(010)-oriented Ag2InSe2S surface (Cc), 6.2 Å thick | DFT (PBEsol) | work function: 5.7 eV
AuTlSb (Pna21) | r2SCAN meta-GGA | cell length a: 6.651 Å | b: 14.63 Å | length of lattice vector c: 6.610 Å
Os2Sb2TeS (P-1) | PET-MAD-S 1.6 (machine-learned potential) | Hill-averaged shear modulus GH: 89.69 GPa | E_Hill: 219.1 GPa | highest Γ-point phonon frequency of the simulation cell: 395.1 cm⁻¹ | enthalpy of mixing ΔH_mix from the P21/c end members OsSbTe and OsSbS: 54.12 meV per atom | Hill-averaged Poisson ratio: 0.221 | longitudinal wave velocity of the polycrystalline aggregate: 4.898 km/s
In3GaTeSe2S (Pm) | HSE06+D3(BJ) | calculated VBM–CBM gap: 1.3 eV
RhTeBr (P21/m), isolated sheet, 1 monolayer | rVV10 | electron affinity χ: 5.5 eV
SrMgAg, film with its surfaces parallel to the (100) planes, thickness: approx. 8 Å, indexing: ordered cell | MGGAC | calculated VBM–CBM gap: 0.0 eV
Ti3IrO (I4/mcm), In substituting for Ir, 1 in 8 | r2SCAN+rVV10 | energy of substitution: 1.9 eV
NbNiAl2 (P4/mmm), (110) surface, 6.0 Å film | r2SCAN meta-GGA | density of states N(E) averaged over approximately EF ± 0.2 eV: 0.651 states/eV per atom
BiAs3S6 (P21/m), isolated sheet, 2L | N12 | electron affinity χ: 4.1 eV
Mg2LaAg (F-43m), neutral magnesium on the lanthanum site (MgLa), relative to the pure elements, supercell of 64 atoms | r2SCAN meta-GGA | ΔEf: 1.4 eV
CaMg2Rh (Pnma), neutral rhodium vacancy (VRh), relative to the pure elements, supercell of 32 atoms | r2SCAN+SOC (remark: doubtful: it includes the strain energy of another functional's geometry) | ΔEf: 1.7 eV
C14 Laves phase ScTc2 (P63/mmc), neutral Sc vacancy, 36-atom cell | HSE06 hybrid DFT | density of states N(E) averaged over approximately EF ± 0.4 eV: 0.645 states/eV per atom
Nb2N3 (Pnma) | PET-OMAD-S (machine-learned potential) | E_f: -1.1 eV/atom
alpha-NiMoO4, hydrogen dopant on an oxygen site (HO) (site 5 of 5), 1-in-16 replacement | r2SCAN meta-GGA | net μ_spin per cell: 7 μB | largest single-site spin moment (m_max): 1.652 μB
Pb4S3 (C2/m) | r2SCAN meta-GGA | V/N: 27 Å3/atom
SrLa2P2N6 (P-1), neutral lanthanum vacancy (VLa), relative to the pure elements, supercell of 33 atoms | DFT (PBEsol) | ΔEf: 6.7 eV
LaSc2Rh9 (C2/m), (100) surface, 8.4 Å film | vdW-DF3-opt2 | density of states N(E) averaged over approximately EF ± 0.2 eV: 1.034 states/eV per atom
Ag3PO4 (P-1) | DFT-LDA | calculated largest energy gap near the Fermi level: 0.394 eV | calculated occupied-unoccupied gap: 0.394 eV
(100)-oriented Co2Ni8Zn surface (C2/m), 12.2 Å thick | HSE06 hybrid DFT | density of states N(E) averaged over approximately EF ± 0.2 eV: 0.214 states/eV per atom | degree of spin polarisation around EF: 1.93 % | largest single-site spin moment (m_max): 2.356 μB
SrMnBi2 (C2), neutral Mn vacancy (site 2 of 2), 32-atom cell, from the pure elements | r2SCAN meta-GGA (remark: doubtful: it includes the strain energy of another functional's geometry) | ΔEf: 0.8 eV
(100)-oriented ZrTa2C surface (Cmmm), 7.2 Å thick | DFT (PBEsol) | work function: 4.4 eV
Mg8Ag6Sn, (10-11) film, about 13 Å thick (on the ordered crystal's own axes) | r2SCAN meta-GGA | density of states N(E) averaged over approximately EF ± 0.2 eV: 0.388 states/eV per atom
Mo4S5Se2Te (Pm), isolated sheet, 2L | HSE06+D3 (remark: doubtful) | ionisation energy: 5.1 eV
stannite Cu2HgSnTe4 | r2SCAN0+SOC | calculated largest energy gap near the Fermi level: 1.030 eV | calculated occupied-unoccupied gap: 1.030 eV
CuMnBiSe3 (P21/m), (010) surface, 7.9 Å film | PBEsol+DMFT (remark: not the ground state) | long-time d-shell moment in the paramagnet (maximum over sites): 4.786 μB | largest instantaneous d-electron local moment: 4.809 μB
(110)-oriented HfTiNbPd surface (P4mm), 11.5 Å thick | r2SCAN meta-GGA | density of states N(E) averaged over approximately EF ± 0.2 eV: 1.122 states/eV per atom
Be2Hf (P6/mmm), niobium dopant on a hafnium site (NbHf), 1-in-12 replacement | PET-MAD-S 1.6 (machine-learned potential) | energy of substitution: 0.0 eV
Ag4GeSb3 (Pm-3m) | r2SCAN meta-GGA | density of states N(E) averaged over approximately EF ± 0.4 eV: 0.476 states/eV per atom
MgSnIn4S8 (R3m), silicon dopant on an indium site (SiIn) (4-fold site), 1-in-8 replacement | r2SCAN meta-GGA | cell length a: 7.769 Å | length of lattice vector c: 18.85 Å | average nearest-neighbor distance at the 4-coordinate dopant site: 2.162 Å | per-atom volume change ΔV/V0: -1.133 %
HfTi2In (P4/mmm) | r2SCAN meta-GGA | cell length a: 4.266 Å | length of lattice vector c: 4.207 Å
VNi2Zn (P4/mmm) | DFT (PBEsol) | V/N: 11 Å3/atom
TiW2Mo4Al (R-3m), neutral titanium vacancy (VTi), relative to the pure elements, supercell of 32 atoms | r2SCAN+rVV10+SOC | ΔEf: 4.2 eV